Computed values

At the DFT (PBEsol) level, LaNi3 (space group No. 166) (+1% (0001) biaxial strain) shows a calculated band gap of 0.00 eV.